KTeO3 (I4) by DFT-r2SCAN → net magnetic moment 0.0 μB/atom
La3CuAs2Te2 (Fdd2) by DFT-r2SCAN → net magnetic moment 0.0 μB/atom
Bi6Ti3O14Te (Pnc2) by DFT-r2SCAN → net magnetic moment 0.0 μB/atom
Mg2AlSi2 (P-3m1) by DFT-r2SCAN → net magnetic moment 0.0 μB/atom
Ca2Ta2O7 (Fd-3m) by DFT-r2SCAN → net magnetic moment 0.0 μB/atom
LiBiO3 (R3c) by DFT-r2SCAN → net magnetic moment 0.0 μB/atom
K2Se5 (C2/m) by DFT-r2SCAN → net magnetic moment 0.0 μB/atom
Th2CBr2 (R-3m) by r²SCAN+rVV10 → net magnetic moment 0.0 μB/atom
CdGaAsS (Pmm2) by DFT-HSE06 → net magnetic moment 0.0 μB/atom
CsLiBe2I4Br2 (P1) by r²SCAN+rVV10 → net magnetic moment 0.0 μB/atom
Sc2(CN2)3 (R-3c) by DFT-r2SCAN → net magnetic moment 0.0 μB/atom
ZrSnO4 (Cmmm) by DFT-HSE06 → net magnetic moment 0.0 μB/atom
TiV2 (P-3m1) by r²SCAN+rVV10 → net magnetic moment 0.0 μB/atom
Ti5O8 (C2/m) by DFT-r2SCAN → net magnetic moment 0.0 μB/atom
ScRu2Si2 (I4/mmm) by DFT-r2SCAN → net magnetic moment 0.0 μB/atom
LiF (P63/mmc) by DFT-r2SCAN → net magnetic moment 0.0 μB/atom
CuBe6 (R-3) by DFT-r2SCAN → net magnetic moment 0.0 μB/atom
Cu2GeSe3 (Pnma) by DFT-HSE06 → net magnetic moment 0.0 μB/atom
PtRh2O5 (C2/c) by DFT-HSE06 → net magnetic moment 0.0 μB/atom
L12 ZrIr3 by DFT-r2SCAN → net magnetic moment 0.0 μB/atom
YFeO3 (P63cm) by r²SCAN+U (remark: the magnetic order is undecided) → net magnetic moment 0.0 μB/atom
Ta2WFe (Fm-3m) by DFT-r2SCAN (remark: the magnetic order is undecided) → net magnetic moment 0.0 μB/atom
Li2YAg2Te4 (P-3m1) by optB86b-vdW → net magnetic moment 0.0 μB/atom
Rh3Ir5Sb8Se6S2 (R3) by DFT-r2SCAN → net magnetic moment 0.0 μB/atom
Ca2W3O8 (Cm) by r²SCAN+U → net magnetic moment 0.0 μB/atom
CuAlSiO4 (R3) by r²SCAN+U → net magnetic moment 0.0 μB/atom
Sc3InO6 (R-3) by DFT-r2SCAN → net magnetic moment 0.0 μB/atom
Ca3SnTe4 (Cmcm) by r²SCAN+rVV10 → net magnetic moment 0.0 μB/atom
Ti2VMo2C4 (P-3m1) by DFT-PBEsol → net magnetic moment 0.0 μB/atom
SrThOs2Ir2B4 (F222) by DFT-r2SCAN → net magnetic moment 0.0 μB/atom
PbSi2O6 (P42/mnm) by r²SCAN+rVV10 → net magnetic moment 0.0 μB/atom
LuSb3O6 (Pc) by DFT-r2SCAN → net magnetic moment 0.0 μB/atom